At the DFT-PBEsol level, Bi4Cl3ISe4 in Pm, #6 shows a mean electron effective mass of 0.33 electron masses.
According to DFT-PBEsol, NTiV in P2_1/c, #14 has a volume of 11.0 Å³ per atom.
According to DFT-HSE06, Nb substituting for V in ScAgV2O7 in C2 (1 in 6) has a substitution energy of -0.65 eV.
According to DFT-PBEsol, BaCa2Mg in P4/mmm, #123 has a lowest optical phonon at the zone centre (negative if imaginary) of 55.94 cm⁻¹.
According to vdW-DF, the (100) surface of TiTa2W2Mo4 in C2/m (12.8 Å film) has a work function of 3.86 eV.
According to vdW-DF3-opt1, the CdMgTe2(100) surface in Pmn2_1, #31 (11.4-Å-thick slab) has an ionization potential of 5.78 eV.
At the DFT-PBEsol level, the HgIn4Se3(010) surface in Pmn2_1, #31 (8.0-Å-thick slab) shows an electron affinity of 3.66 eV.
According to HSE12s, the (11-20) surface of Sc4Au2CuGa in R-3m (11.7 Å film) has a density of states within about 0.2 eV of the Fermi level of 0.612 states/eV per atom.